First-principles data

Q: What does r2SCAN give for the crystalline WAlC₂–ZrO₂ interface, with 2 interfacial O atoms per nm² (remark: a learned potential made the glass; this method failed its lab check)?
A: The effective work function (EWF) is 3.896 eV.

Task: estimate the r2SCAN+rVV10 result for a Fd-3m TiW(100) [bcc (100)]/Pnma Sr₂Ge(100) stack (remark: this method failed a lab check: work of separation).
Answer: ideal work of separation (W_sep) 1.96 J m-2

Q: What does HSE06 + spin-orbit coupling give for Ga₀.₃₁₂₅Al₀.₆₈₇₅As/Al₀.₃₇₅In₀.₆₂₅P (substrate: Al₀.₈₇₅Ga₀.₁₂₅As(110))?
A: The conduction band offset Ec(In₀.₆₂₅Al₀.₃₇₅P) − Ec(Al₀.₆₈₇₅Ga₀.₃₁₂₅As) is -0.083 eV, the valence band offset Ev(Al₀.₆₈₇₅Ga₀.₃₁₂₅As) − Ev(In₀.₆₂₅Al₀.₃₇₅P) is 0.229 eV, the calculated bandgap of Ga0.3125Al0.6875As is 1.968 eV and the calculated bandgap of Al0.375In0.625P is 2.115 eV.

Q: What does a dielectric-dependent hybrid + spin-orbit coupling give for CaZrO₃/PbTiO₃ (substrate: CaZrO₃(001))?
A: The valence band offset Ev(CaZrO₃) − Ev(PbTiO₃) is -1.537 eV, the calculated bandgap of CaZrO₃ is 6.155 eV and the calculated bandgap of PbTiO₃ is 2.338 eV.

Q: What does HSE06 give for Mo_Ti at the C49-TiSi₂(010)/Si₀.₅Ge₀.₅(001) interface (2D concentration of 1.62×10¹⁴ atoms per cm²) (remark: an idealized interface; the same calculation in r2SCAN failed its lab check)?
A: The electron Schottky barrier height is 0.48 eV and the valence-band Schottky barrier is 0.45 eV.

Task: estimate the r2SCAN with hybrid band edges result for Hf₀.₉Ga₀.₁O₁.₄₂N₀.₃₅/4H-SiC (remark: a learned potential made the glass).
Answer: valence-band offset ΔEv (barrier for holes from 4H-SiC into Hf₀.₉Ga₀.₁O₁.₄₂N₀.₃₅) 1.069 eV

Q: What does r2SCAN+rVV10 with HSE06 band edges give for P42/mnm TiO2(101) on R3m InGaZnO4(11-20)?
A: The valence band offset Ev(TiO₂) − Ev(InGaZnO₄) is 0.62 eV and the conduction band offset Ec(TiO₂) − Ec(InGaZnO₄) is 1.00 eV.

Task: estimate the r2SCAN with HSE06 band edges result for a NiSi/CdS(0001) Schottky contact (remark: this method failed a lab check: a barrier's change between two contacts on one III–V crystal; this method failed a lab check: a barrier's change between two nitrides or other such compounds on Si or Ge).
Answer: Schottky barrier Φn 0.38 eV and Schottky barrier Φp 1.78 eV

Task: estimate the r2SCAN+rVV10 with HSE06 band edges result for Fm-3m RbH(100) on F-43m ZnS(100).
Answer: valence band offset Ev(RbH) − Ev(ZnS) 0.68 eV and conduction band offset Ec(RbH) − Ec(ZnS) 1.17 eV

Task: estimate the r2SCAN+rVV10 result for the Pt(001)/BaSO₄(001) (baryte type) interface.
Answer: interface distance d_int 2.24 angstrom

Q: What does r2SCAN with HSE06 band edges give for an YPd₃/AlGaAs₂(001) Schottky contact (remark: this method failed its lab check)?
A: The Schottky barrier Φn is 0.86 eV and the Schottky barrier Φp is 0.88 eV.

Q: What does r2SCAN with HSE06 band edges give for a ZrC/β-Ga₂O₃(001) Schottky contact (remark: this method failed its lab check)?
A: The Schottky barrier Φn is 0.05 eV and the Schottky barrier Φp is 4.13 eV.

Task: estimate the r2SCAN result for HfGe on AlGaN2(0001).
Answer: interfacial energy 1.81 J m-2

Task: estimate the r2SCAN+rVV10 result for P21/c La2SiO5(010) on Fm-3m TaC(100) (remark: this method missed its lab check).
Answer: static εzz of the film (z along the normal) 14.8

Task: estimate the r2SCAN with HSE06 band edges result for the crystalline NbTiN₂–ZrO₂ interface, with 4.5 interfacial O atoms per nm² (remark: a learned potential made the glass; doubtful).
Answer: Schottky barrier Φp 3.357 eV

Task: estimate the r2SCAN with hybrid band edges result for amorphous Zn0.9Y0.1O0.64N0.27 on GaN (remark: a learned potential made the glass).
Answer: valence-band offset ΔEv (barrier for holes from GaN into Zn₀.₉Y₀.₁O₀.₆₄N₀.₂₇) -0.042 eV